We ran r2SCAN+rVV10 on the removal of one surface atom as SiBr4(g) on Si(111), with one H on each top Si atom, after replacing 5.2 H per nm² by Br (1.15 nm² cell) (remark: not checked against measurements; an upper bound) and found that its energy cost of removal at the easiest site found, with any ligands abstracted from the surface is 6.94 eV. We ran rev-vdW-DF2//r2SCAN+rVV10 on the removal of one surface atom as AlCl(g) on clean Al(110) surface after uptake of 2.2 Cl atoms/nm² (cell area 0.90 nm²) (remark: not checked against measurements; an upper bound) and found that its energy cost of removal at the easiest site found, with any ligands abstracted from the surface is 2.04 eV.